Q: What does HSE06 ΔSCF on r2SCAN+rVV10 geometries give for a surface Hf atom (bonded to 6 O, and to N of the adsorbate; 1.9 Å below the adsorbate-free surface's top heavy atom) beside reacted Hf(NMe2)4 (split into C6H19HfN3 (with H from the slab, on Hf and O) and C2H7N (with H from the slab, with no bond to the surface)) on hydroxylated m-HfO2(-111) surface with terminal OH, bridging OH and H2O coverages of 2.3, 2.3 and 2.3 nm⁻² (at a coverage of 0.76/nm²) (remark: its lab check passed, but had no case like this; other products may be lower; less sure for a transition metal in a compound)?
A: The Hf 4f7/2 binding energy shift relative to the substrate peak is -0.06 eV.